Relaxed structures from a DFT study of CCHCC adsorbed on Si-terminated HfSi(210) (axes b < c < a)

They can include metastable forms and reference structures, such as a clean host or a free molecule. Learned potentials proposed many of the starting structures, and made any amorphous part.

A slab (C4HHf24Si24), relaxed in rev-vdW-DF2 with the first 20 atoms held:
53
Lattice="11.48 0 0 -4.7718 9.3161 0 0 0 22.5" pbc="T T F"
Si 0.788 1.233 6
Si 4.815 4.577 6
Si -1.598 5.891 6
Si 2.429 9.235 6
Hf 9.566 1.217 6.156
Hf 3.223 2.393 6.156
Hf 7.18 5.875 6.156
Hf 0.837 7.051 6.156
Hf 6.514 2.595 6.669
Hf 0.172 3.771 6.669
Hf 4.129 7.253 6.669
Hf -2.214 8.428 6.669
Si 4.923 0.411 6.825
Si 8.95 3.754 6.825
Si 2.537 5.069 6.825
Si 6.564 8.412 6.825
Si 2.329 3.303 8.543
Si 7.395 4.618 8.543
Si -0.057 7.961 8.543
Si 5.009 9.276 8.543
Hf 4.689 4.639 8.727
Hf 0.737 1.116 8.758
Hf -1.653 5.769 8.755
Hf 2.305 9.261 8.78
Hf 4.018 1.313 9.21
Hf 1.655 6.01 9.245
Hf 6.799 7.147 9.22
Hf 9.19 2.488 9.253
Si -2.315 8.424 9.337
Si 6.463 2.499 9.374
Si 0.08 3.784 9.364
Si 4.09 7.176 9.421
Si 4.797 3.246 11.066
Hf 2.187 3.353 11.168
Hf 7.453 4.55 11.233
Hf -0.107 8.029 11.185
Hf 5.032 9.171 11.195
Si -0.107 2.071 11.319
Si -2.499 6.804 11.258
Si 2.61 8.025 11.433
Hf 1.589 0.095 11.619
Hf -0.789 4.757 11.741
Hf 4.479 5.766 11.75
Hf 6.677 1.368 11.766
Si 9.129 2.371 12.034
Si 6.718 7.249 12.025
Si 3.943 1.177 12.069
Si 1.658 5.883 12.068
C 5.658 4.068 12.614
C 6.753 3.314 13.102
C 9.128 4.006 13.053
C 7.859 4.118 13.631
H 7.613 4.977 14.274

A slab (C4HHf24Si24), relaxed in rev-vdW-DF2 with the first 20 atoms held:
53
Lattice="11.48 0 0 -4.7718 9.3161 0 0 0 22.5" pbc="T T F"
Si 0.788 1.233 6
Si 4.815 4.577 6
Si -1.598 5.891 6
Si 2.429 9.235 6
Hf 9.566 1.217 6.156
Hf 3.223 2.393 6.156
Hf 7.18 5.875 6.156
Hf 0.837 7.051 6.156
Hf 6.514 2.595 6.669
Hf 0.172 3.771 6.669
Hf 4.129 7.253 6.669
Hf -2.214 8.428 6.669
Si 4.923 0.411 6.825
Si 8.95 3.754 6.825
Si 2.537 5.069 6.825
Si 6.564 8.412 6.825
Si 2.329 3.303 8.543
Si 7.395 4.618 8.543
Si -0.057 7.961 8.543
Si 5.009 9.276 8.543
Hf 0.74 1.108 8.746
Hf -1.635 5.766 8.737
Hf 2.292 9.284 8.744
Hf 4.684 4.605 8.764
Hf 4.032 1.344 9.242
Hf 9.176 2.48 9.233
Hf 6.795 7.151 9.246
Si 0.073 3.751 9.341
Hf 1.628 5.984 9.266
Si 4.065 7.172 9.341
Si -2.305 8.425 9.338
Si 6.457 2.53 9.367
Hf 2.251 3.353 11.153
Hf 7.388 4.534 11.183
Si -2.568 6.748 11.248
Si 2.651 7.961 11.184
Hf 5.032 9.199 11.183
Si -0.121 2.076 11.354
Si 4.986 3.342 11.374
Hf -0.122 8.008 11.439
Hf 1.615 0.086 11.611
Hf 4.414 5.913 11.637
Hf 6.783 1.244 11.7
Hf -0.776 4.739 11.663
Si 3.887 1.311 11.99
Si 9.071 2.558 12.052
Si 1.751 5.845 12.125
Si 6.677 7.217 12.064
C 0.111 6.211 12.974
C 5.875 0.025 13.228
C 0.443 8.422 13.817
C -0.251 7.236 13.897
H -1.127 7.132 14.548

A slab (C4HHf24Si24), relaxed in rev-vdW-DF2 with the first 20 atoms held:
53
Lattice="11.48 0 0 -4.7718 9.3161 0 0 0 22.5" pbc="T T F"
Si 0.788 1.233 6
Si 4.815 4.577 6
Si -1.598 5.891 6
Si 2.429 9.235 6
Hf 9.566 1.217 6.156
Hf 3.223 2.393 6.156
Hf 7.18 5.875 6.156
Hf 0.837 7.051 6.156
Hf 6.514 2.595 6.669
Hf 0.172 3.771 6.669
Hf 4.129 7.253 6.669
Hf -2.214 8.428 6.669
Si 4.923 0.411 6.825
Si 8.95 3.754 6.825
Si 2.537 5.069 6.825
Si 6.564 8.412 6.825
Si 2.329 3.303 8.543
Si 7.395 4.618 8.543
Si -0.057 7.961 8.543
Si 5.009 9.276 8.543
Hf 0.753 1.098 8.739
Hf 4.692 4.641 8.728
Hf 2.298 9.272 8.735
Hf -1.644 5.755 8.756
Hf 4.025 1.327 9.22
Hf 1.63 5.989 9.239
Hf 9.177 2.478 9.273
Si 0.074 3.749 9.34
Hf 6.778 7.151 9.273
Si 6.45 2.532 9.368
Si 4.054 7.194 9.373
Si -2.312 8.4 9.353
Si 4.874 3.283 11.159
Hf 2.231 3.352 11.171
Hf -0.13 7.995 11.179
Hf 4.948 9.261 11.156
Si -0.093 2.083 11.278
Si -2.51 6.758 11.295
Si 2.569 7.967 11.344
Hf 7.333 4.51 11.432
Hf 1.642 0.131 11.626
Hf -0.786 4.739 11.626
Hf 6.755 1.24 11.655
Hf 4.412 5.898 11.704
Si 4.017 1.201 12.052
Si 9.16 2.502 12.092
Si 1.612 5.845 12.072
Si 6.667 7.457 12.103
C 6.154 5.872 12.977
C 7.139 2.753 13.149
C 7.173 3.883 13.758
C 7.111 5.255 13.847
H 7.82 5.82 14.466

A slab (C4HHf24Si24), relaxed in rev-vdW-DF2 with the first 20 atoms held:
53
Lattice="11.48 0 0 -4.7718 9.3161 0 0 0 22.5" pbc="T T F"
Si 0.788 1.233 6
Si 4.815 4.577 6
Si -1.598 5.891 6
Si 2.429 9.235 6
Hf 9.566 1.217 6.156
Hf 3.223 2.393 6.156
Hf 7.18 5.875 6.156
Hf 0.837 7.051 6.156
Hf 6.514 2.595 6.669
Hf 0.172 3.771 6.669
Hf 4.129 7.253 6.669
Hf -2.214 8.428 6.669
Si 4.923 0.411 6.825
Si 8.95 3.754 6.825
Si 2.537 5.069 6.825
Si 6.564 8.412 6.825
Si 2.329 3.303 8.543
Si 7.395 4.618 8.543
Si -0.057 7.961 8.543
Si 5.009 9.276 8.543
Hf 4.693 4.619 8.746
Hf -1.651 5.756 8.746
Hf 0.734 1.113 8.774
Hf 2.305 9.265 8.755
Hf 4.03 1.334 9.238
Hf 1.645 6.002 9.242
Si 6.455 2.521 9.335
Hf 9.196 2.5 9.268
Hf 6.787 7.142 9.257
Si -2.313 8.427 9.345
Si 0.091 3.77 9.368
Si 4.074 7.184 9.377
Hf 2.26 3.346 11.18
Si 4.945 3.288 11.241
Hf 7.39 4.511 11.219
Si -2.509 6.814 11.225
Hf -0.108 8.022 11.183
Hf 4.984 9.2 11.183
Si -0.12 2.09 11.33
Si 2.588 7.987 11.374
Hf 1.627 0.135 11.635
Hf 6.724 1.24 11.607
Hf -0.825 4.755 11.707
Hf 4.42 5.909 11.716
Si 4.012 1.198 12.068
Si 9.03 2.47 12.098
Si 1.631 5.859 12.062
Si 6.71 7.353 12.067
C 6.231 5.652 12.992
C 9.113 4.171 13.064
C 7.144 5.076 13.738
C 8.286 4.508 14.189
H 8.558 4.391 15.243

A slab (C4HHf24Si24), relaxed in rev-vdW-DF2 with the first 20 atoms held:
53
Lattice="11.48 0 0 -4.7718 9.3161 0 0 0 22.5" pbc="T T F"
Si 0.788 1.233 6
Si 4.815 4.577 6
Si -1.598 5.891 6
Si 2.429 9.235 6
Hf 9.566 1.217 6.156
Hf 3.223 2.393 6.156
Hf 7.18 5.875 6.156
Hf 0.837 7.051 6.156
Hf 6.514 2.595 6.669
Hf 0.172 3.771 6.669
Hf 4.129 7.253 6.669
Hf -2.214 8.428 6.669
Si 4.923 0.411 6.825
Si 8.95 3.754 6.825
Si 2.537 5.069 6.825
Si 6.564 8.412 6.825
Si 2.329 3.303 8.543
Si 7.395 4.618 8.543
Si -0.057 7.961 8.543
Si 5.009 9.276 8.543
Hf 4.679 4.656 8.747
Hf 0.745 1.112 8.761
Hf -1.663 5.77 8.766
Hf 2.31 9.251 8.751
Hf 4.011 1.301 9.205
Hf 9.207 2.483 9.238
Hf 1.646 6.009 9.233
Si 6.498 2.486 9.3
Si 0.075 3.777 9.338
Hf 6.784 7.15 9.254
Si 4.067 7.195 9.405
Si -2.325 8.414 9.4
Si 4.923 3.201 10.963
Hf -0.122 7.915 11.149
Hf 2.239 3.354 11.242
Hf 5.001 9.22 11.184
Si -0.15 2.1 11.29
Hf 7.274 4.506 11.334
Si -2.551 6.737 11.378
Si 2.594 7.99 11.355
Hf 6.829 1.298 11.64
Hf -0.757 4.769 11.627
Hf 4.403 5.803 11.709
Hf 1.698 0.205 11.805
Si 4.24 1.014 12.022
Si 6.669 7.301 12.049
Si 9.114 2.576 12.066
Si 1.602 5.894 12.052
C 5.59 3.927 12.66
C 2.808 1.788 12.975
C 4.24 3.872 12.995
C 3.153 3.058 13.516
H 2.49 3.558 14.237
